Pb2SCl2 [P-3m1] by r2SCAN+rVV10 -> volume per atom 29 Å3/atom
CuBaSb [P4/nmm] by DFT (r2SCAN) -> net magnetization 0.0 μ_B/atom
WLiKO4 [P6_3] by hybrid DFT (HSE06) -> calculated direct band gap 6.24 eV
Ba3PN [Pnma] by r2SCAN+rVV10 -> density 5.29 g/cm3, energy relative to competing phases 14 meV per atom, cohesive energy Ec 3.98 eV atom⁻¹
BiAgEu(10-12) surface [P6_3/mmc] by RPBE -> RPBE-calculated nitrogen adsorption energy ΔE_N* 1.04 eV
3C-SiC:VV⁰ (back atom: Sn) at [¹³C] = 3.25% and [²⁹Si] = 0.5% by r2SCAN hyperfine tensors in a cluster-correlation expansion (single nuclei) -> inhomogeneous dephasing time T2* 0.914 µs
10^20.7 cm⁻³ Nb-doped MoS2 from growth at 800 °C and anion share 0.7 by VASP (PBEsol) -> common logarithm of the number of holes per cubic centimeter 20.70, acceptor level above the valence band maximum 0.0980 eV, log10 dopant solubility [cm^-3] 20.71, thermodynamic supersaturation -0.00740 eV
hBN with substitutional C at B(-1,-1), B(0,0), B(1,0), B(1,1), N(-1,-1), N(0,0), N(1,0) and substitutional Be at B(0,-1) under (0, +1)% strain by r2SCAN ΔSCF energy and orbital transition dipole, with a fixed refractive index -> spontaneous emission lifetime 1.53 ns
PdKTe(001) surface [P4/nmm] by r2SCAN+rVV10 -> surface energy σ 0.2 J/m²
IrZr2(211) surface [I4/mcm] by DFT (PBE) -> surface energy σ 1.8 J/m²
+1% strained surface of NC–Si(O)–NH–Si–Br dimers by DFT (PBE) -> strain plus steric repulsion energy 0.99 eV per dimer, IE 6.44 eV
ThNI [R-3m] by r2SCAN+D4 -> density 7.77 g/cm3, energy relative to competing phases 97 meV per atom
10^17 cm⁻³ Zn-doped GaAs from growth at 875 °C and anion share 0.45 by HSE (33% exact exchange) defect energies in mass action -> common logarithm of the number of holes per cubic centimeter 16.98, log10 dopant solubility [cm^-3] 20.02, thermodynamic supersaturation -1.37 eV
+0.35%-strained GaAs with Si doping of 8×10¹⁵ cm⁻³ by VASP (r2SCAN) -> Eb 25.0 meV, ⟨r²⟩^(1/2) 3.87 nm, temperature of free-carrier freeze-out 76.3 K
ThSe [Pm-3m] by DFT (r2SCAN) -> surface energy γ of the lowest-energy face in its most stable termination 0.68 J/m², work function of the most stable termination of the lowest-energy surface 3.03 eV
as-grown cubic GaN with 10^15 cm⁻³ Mg doping (growth conditions: 800 °C, anion share 1) by HSE (33% exact exchange) -> acceptor level above the valence band maximum 0.351 eV